Computed values

- monoclinic Ge4Se3S (Pm, No. 6): r2SCAN+rVV10 formation energy from the elements -0.23 eV/atom